Formula  Case  Method  Remark  Mean differential reaction energy over the range from zero to this coverage [eV]  ΔE$_{r}$ averaged over the coverage interval starting at 0.8 nm⁻² and ending at this coverage [eV]
Ge(100)-(2×1), with one H on each dimer atom, after adsorbing 1.6 HCl per nm²  reaction HCl(g) → HCl(surface, split or whole), 1.28 nm² cell  HSE06//r²SCAN+rVV10  r2SCAN+rVV10 missed its lab check on metals; a rebuilt layer, which a real surface needn't reach  -0.43  -0.44